DFT results

compound	symmetry	case	experiment	method	remark	result
theta-Al2O3	-	-	band gap = 7.4 eV (θ)	DFT-LDA	-	computed bandgap 4.37 eV
TaSi4C5	R3m	As_C defect (site 3 of 5), 1/20 substitution	-	r²SCAN	doubtful: the average over energy may be far from the value at the Fermi level itself, and can even change the other way	electronic density of states near the Fermi level (within about 0.4 eV) 0.172 states/eV per atom
GaAlAsSb	P3m1	-	-	GGA-PBE	-	lattice parameter along the a axis 4.233 Å; lattice constant c 6.966 Å; mass density 4.508 g/cm3; average nearest-neighbor distance 2.549 Å; min. internuclear distance 2.496 Å
ThGe2	-	thin (001)-oriented layer, ca. 10 Å thick, outermost thorium exchanged for hafnium	-	HSEsol	-	work function φ 4.36 eV